Computed values

sulvanite-type Cu3VTe4 (space group P-43m), Ti substituting for V, 1 in 4 by r²SCAN → substitution energy -0.82 eV
Sr2ScNbO6 (space group C2/m) by r²SCAN → lattice constant a 9.852 Å, lattice constant b 5.699 Å, lattice constant c 5.731 Å
Ca4Zr3TaN8 (space group R-3m), P substituting for N (next to 3 Ca and 3 Zr), 1 in 16 by r²SCAN → density of states within about 0.4 eV of the Fermi level 0.140 states/eV per atom
Ca-Ni-Ga compound Ca3Ni2Ga4 (space group C2/m, No. 12), (010) face, 6.4 Å slab by r²SCAN → mean distance to the nearest neighbour 2.531 Å, distance between the film's outermost nuclei 5.047 Å, shortest distance between two atoms 2.263 Å
In3GaP3Sb (space group Amm2, No. 38), neutral phosphorus antisite on the gallium site, 32-atom supercell, referenced to the pure elements by MACE-MPA-0 (machine-learned potential) → formation energy 1.42 eV
Pu-Pt-In compound Pu2Pt2In (space group P4/mbm, No. 127) by optB86b-vdW (remark: not the ground state) → density of states within about 0.2 eV of the Fermi level 3.088 states/eV per atom, spin polarisation near the Fermi level 80.79 %, largest spin moment on one atom 5.004 μB
In3Ga5P8 (space group Fmm2), Zn substituting for Ga (site 1 of 4), 1 in 10 by r²SCAN → computed widest gap near the Fermi level 1.525 eV, computed gap between filled and empty levels 0.000 eV
SrRhO6I(11-20) slab (space group P312, No. 149), 10.4 Å slab by HISS+SOC → computed band gap 3.23 eV
MgZnC2N4 (space group I2_12_12_1, No. 24) by PET-OMat-S (machine-learned potential) → formation energy -0.39 eV/atom
indium gallium phosphide (InGa5P6) (space group P2, No. 3) by r²SCAN → computed widest gap near the Fermi level 1.838 eV, computed gap between filled and empty levels 1.838 eV
zirconium nickel indium selenide (ZrNiInSe3) (space group Cmcm, No. 63) by r²SCAN → lattice constant a 3.717 Å, lattice constant b 14.39 Å, lattice constant c 10.00 Å
lanthanum molybdenum tungsten nitride (La3MoW2N6) (space group C2/m, No. 12) by r²SCAN (remark: doubtful: the cell and its end members may not have kept one structure) → energy of mixing from LaMoN2 and LaWN2 in the P4/mmm structure -4.954 meV/atom
YSc2InN (space group P4/mmm) by r2SCAN+rVV10 (remark: doubtful: it includes the strain energy of another functional's geometry) → energy of mixing from Sc3InN and Y3InN in the Pm-3m structure 29.78 meV/atom
Fe2Si (space group P-3m1), Ru substituting for Fe (next to 8 Fe), 1 in 24 by GGA-PBEsol → density of states within about 0.4 eV of the Fermi level 0.717 states/eV per atom, spin polarisation near the Fermi level 17.52 %, net spin moment of the cell 22.77 μB, largest spin moment on one atom 2.569 μB
Sc-Ir-Ga compound Sc3Ir2Ga3 (space group P31m, No. 157), lutetium-for-scandium substitution, 1 out of 9 by GGA-PBEsol → density of states within about 0.4 eV of the Fermi level 0.601 states/eV per atom
magnesium zinc oxide (Mg7ZnO8) (space group Pmmm, No. 47) by DD-r2SCANH → computed widest gap near the Fermi level 7.462 eV, computed gap between filled and empty levels 7.462 eV